- SiC (polytype 4H, P63mc) with 7.6×10²⁰ cm⁻³ of Al impurities at 1.56% occupancy of the C sublattice, periodic array of neutral dopants, site beside 4 Si (hexagonal), at the undoped r2SCAN lattice, site symmetry 3m, no spin-orbit coupling: HSE06 on r2SCAN geometries (remark: not checked against measurements; another form is close in energy, and other methods may prefer it) VBM energy of the doped crystal relative to the pristine VBM, after alignment at the host cores -0.122 eV, VBM spectral weight 81 %, Al contribution to the valence band maximum 0.6 %, minority-minus-majority spin splitting of the valence band maximum (VBM) 0.019 eV, doping-induced conduction band edge shift (aligned at the host cores) -0.008 eV, retained spectral weight at the conduction band minimum (CBM) 97 %
- amorphous indium gallium zinc oxide with an atomic ratio of In:Ga:Zn = 3:2:1, O atom (bonded to 2 In and 1 Ga; 2.14 Å from the defect) at an O vacancy (charge 0; the missing O was bonded to 3 In and 1 Ga; nearest metals Ga at 1.4 Å, In at 1.8 Å, In at 2.3 Å, In at 2.9 Å and Ga at 3.7 Å): r2SCAN (remark: such values missed their lab check; a learned potential made the glass; the structure isn't a minimum in HSE06) C_Q (e²qQ/h) of ¹⁷O 5.78 MHz, asymmetry parameter of the nuclear quadrupole interaction 0.18
- reactant complex of the gas-phase reaction HF + Si(OH)3(Si(OH)3) → SiH(OH)3 + SiF(OH)3, singlet; second reactant: a molecular model of an oxygen vacancy, which is an Si-Si bond; surface modeled: silica: r2SCAN-D4//ωB97X-D3(BJ) (remark: not checked against measurements) ΔH_298 with respect to the isolated reactants -52.4 kJ/mol
- Lu2Ni3Si5 (No. 72), r2SCAN structure, axes c < a < b: PBEsol G/A (ballistic) across (001) 0.351 ×10¹⁵ S/m², G/A (ballistic) across (100) 0.255 ×10¹⁵ S/m², G/A (ballistic) across (010) 0.327 ×10¹⁵ S/m², G/A (ballistic) across (110) 0.292 ×10¹⁵ S/m², G/A (ballistic) across (101) 0.328 ×10¹⁵ S/m², G/A (ballistic) across (011) 0.350 ×10¹⁵ S/m²